HSE06-D3//r²SCAN+rVV10 predicts that SiH$_2$I$_2$ on bare low-quartz SiO$_2$(0001) with siloxane bridges (coverage 0.70 per nm², intact) (remark: not checked against measurements) has an adsorption energy (negative if bound) of -0.47 eV.

HISS gives interstitial O in amorphous InGaZnO4 of low density (5.24 g/cm³) (at a site where it rests at charge 0 as a peroxide ion, with O bonded to In at 2.14 Å, In at 2.15 Å, and O bonded to Zn at 2.04 Å, In at 2.28 Å) (remark: a learned potential made the glass; not checked against measurements, and a related check on crystals missed; a single hole may be bound too weakly; one site in one model; includes a lasting rearrangement of the glass) an effective correlation energy U of -1.15 eV.

optB88-vdW//rev-vdW-DF2 gives the reaction CH3C(C)CHC(C)CH2* + O* → CH3C(C)CHC(C)CH* + OH* on Ru(0001) (remark: the same calculation in rev-vdW-DF2 missed its lab check) an activation barrier from the separately adsorbed reactants of 1.86 eV.